First-principles data

| Crystal | Symmetry | System | Theory | Remark | Result | experiment |
|---|---|---|---|---|---|---|
| A15 V3Pt | - | - | r2SCAN+rVV10 | - | calculated band gap 0.00 eV | band gap 0 eV (A15, a metal, no gap) |
| ordered Cd0.375Hg0.125Zn0.5Se | R3m, #160 | pressurized to 1.5 GPa | r2SCAN meta-GGA | - | a-axis lattice constant 4.126 Å; cell length c 81.95 Å; density 5.901 g cm⁻³; mean nearest-neighbour (NN) spacing 2.494 Å; minimum distance from Cd to its nearest neighbors 2.597 Å; longest Cd–neighbour distance in the first coordination sphere 2.627 Å | - |
| Ni2B | I4/mcm, #140 | - | HSE06 hybrid DFT | - | electronic DOS in a window of about ±0.2 eV centered on the Fermi energy 0.368 states/eV per atom | - |
| ordered BiSb2O4Br0.5Cl0.5 | I4/mmm, #139 | - | GW (G₀W₀@HSE06) | - | calculated min. direct gap 2.725 eV | - |
| Fe4Pd4Pt5 | I4/m, #87 | - | SCAN+rVV10 | doubtful: it includes the strain energy of another functional's geometry | formation enthalpy -0.32 eV atom⁻¹ | - |
| SnMgSeTe | P6_3mc, #186 | - | HSE06 hybrid DFT | doubtful: it includes the strain energy of another functional's geometry | formation enthalpy -0.71 eV atom⁻¹ | - |
| CeNiAl | P-62m | on the lattice of CeNiCd | DFT (PBEsol) | doubtful: the average over energy may be far from the value at the Fermi level itself, and can even change the other way | electronic DOS in a window of about ±0.2 eV centered on the Fermi energy 2.002 states/eV per atom | - |
| Y2Se3 | P-3m1, #164 | under +0.75% shear between [1-100] and [0001] | QSGW | - | calculated min. direct gap 2.614 eV; median photon energy hν for optical transitions 5.556 eV | - |
| HfSn4S8Se2 | C2/m, #12 | - | TASK | - | calculated band gap 1.26 eV | - |
| Cs3Rb2CuSbP | R3m | - | GW (G₀W₀@HSE06) | - | calculated min. direct gap 2.344 eV | - |
| TiTaRe2Mo2 | Imm2, #44 | pressurized to 5 GPa | DFT (PBEsol) | - | mean atomic volume 16.0 Å^3/atom | - |
| H-type La2Si2O7 | - | under uniaxial strain of -1.6% in the [010] direction | HSE06 hybrid DFT | - | calculated min. direct gap 6.940 eV | - |